When antiperovskite Ca₃SnO is calculated with DFT-HSE06, the calculated minimum direct energy gap is 0.350 eV.

When a two-dimensional structure of Bi₂Te₂Se (ε_biax = +3% in plane) is calculated with DFT (LDA), the calculated minimum direct energy gap is 1.013 eV.

We ran DFT-HSE06 on InAl₄BN₆ (P3m1, no. 156) and found that its calculated minimum direct energy gap is 2.412 eV.

We ran PBE+D3(BJ) on Hg2TeO3 (Pma2) and found that its calculated minimum direct energy gap is 2.351 eV.

When Bi₄PO₄Cl (C2/m, no. 12) (under biaxial strain of -3% in the (001) plane) is calculated with HSE06@PBE, the calculated minimum direct energy gap is 0.815 eV.

When AlBNAs (P6̄m2, no. 187) is calculated with PBE+D3(BJ), the calculated minimum direct energy gap is 0.835 eV.

When NaCl-type BaSe is calculated with PBE0, the calculated minimum direct energy gap is 3.783 eV. When it is measured, the smallest direct gap is 3.66 eV (NaCl structure, 2 K, at X).

When a two-dimensional structure of BiAs₃Se₃Te₃ (fixed BiSb₃Se₃Te₃ cell) is calculated with DFT-r2SCAN, the calculated minimum direct energy gap is 1.041 eV.